Computed values

HfTiSe₄, sheet; r2SCAN; electron affinity: 5.39 eV